First-principles data

Compound; Symmetry; System; Theory; Remark; Result
c-Si; -; Sb–Se defect pair (Sb_{Si}–Se_{Si}), charge 0, spin 1/2, about C3v symmetry, nucleus: Sb with 3 Si at 2.54 to 2.55 Å, part of the defect, 3.94 Å from the atom with the most spin; PBEsol on HSE06 geometries; probably depends on the cell's size; "¹²¹Sb quadrupolar coupling constant CQ 177 MHz; Voronoi atomic spin population ρ 0.008 electrons"
w-AlN; -; Ca–H defect pair (Ca_{Al}–H_{i}), charge +1, spin 1/2, about C1 symmetry, nucleus: N with 4 Al at 1.85 to 1.90 Å, 2.82 Å from the atom with the most spin; PBEsol on HSE06 geometries; -; "¹⁴N isotropic hyperfine coupling constant 1.39 MHz; ¹⁴N anisotropic hyperfine constant b (A∥ = a + 2b) 3.54 MHz; ¹⁴N quadrupole coupling constant e²qQ/h 0.19 MHz; Voronoi atomic spin population ρ 0.066 electrons"
Ru substituting for Sc at the coincidence interface of Al3Sc(111) with Ru(0001); -; one solute atom per 0.87 nm², matched at 3:13 surface cells, rotated by 16.1°, Ru strained by 2.7% and 2.7%; PBEsol; "the same calculation in r2SCAN missed its lab check; an idealized interface, with no sites tried inside the Ru; the conductor would break within itself first"; Rice-Wang strengthening energy per solute atom (positive = strengthening, negative = embrittling), solute remaining on the Al3Sc surface 0.08 eV
4H-SiC; -; substitutional F on the C site, 4H polytype, hexagonal (h) C site, charge -1, F relaxed off the site; HSE06 (partly with r²SCAN force constants) + T-matrix; "not checked against measurements; the defect's scattering is probably a little low; a charged defect's resonance can depend on the cell's size; from a small supercell, whose images affect the defect strongly"; lowest resonance frequency in phonon scattering from the phase shifts, including broad resonances 4.7 THz
amorphous In-Ga oxide (In:Ga = 2:1); -; "Ga atom (neighbours O at 1.86, 1.88, 2.00 and 2.01 Å; H at 1.90 Å; nearest metal In at 3.17 Å; 1.9 Å from the defect) at an O vacancy holding one H (charge +1; as H on metal; the missing O was bonded to 2 In and 1 Ga; nearest metals Ga at 2.0 Å, In at 2.1 Å, In at 2.2 Å, In at 3.4 Å and In at 3.6 Å)"; r2SCAN; "such values missed their lab check; a learned potential made the glass; includes a lasting rearrangement of the glass; the sign means little, as η is near 1"; "⁷¹Ga quadrupolar coupling constant C_Q 11.0 MHz; EFG asymmetry parameter η 0.96"
B substituting for Si at the coincidence interface of tetragonal MoSi2(110) with N-terminated wurtzite AlN(000-1); -; one solute atom per 0.71 nm², matched at 4:9 surface cells, rotated by 0.1°, AlN strained by -2.8% and -3.1%; RPBE; "the same calculation in r2SCAN missed its lab check; an idealized interface, with no sites tried inside the AlN; the fracture surfaces are metastable; the conductor would break within itself first"; Rice-Wang strengthening energy per solute atom (positive = strengthening, negative = embrittling), solute remaining on the MoSi2 surface -0.69 eV
initially bare β-Si3N4(10-10), then modified (added HF: 6.8 per nm²); -; recoil ejection of NH3 from the surface, kick along the outward normal to the group NH3 as a whole, which has no covalent bonds to the surface and whose N lies 0.69 Å below the highest atom, 1.32 nm² cell at 0 K, one trajectory after a recoil of 0.4899 eV; r²SCAN molecular dynamics; may be off, as the trajectory didn't conserve energy well; "Δz(NH3, t = 22.3 fs) 0.51 Å; Δz(NH3, t = 47.8 fs) 1.03 Å"
Ta; Im-3m, cubic; Co on Ta's site at the 1/2⟨111⟩ edge dislocation, Burgers vector 1/2⟨111⟩, line along ⟨112⟩, glide plane (110), one defect per 8.0 Å of line; PBEsol; -; "Co nearest-neighbour distance in bulk 2.77 Å; Löwdin charge of Co in the bulk 0.42 e"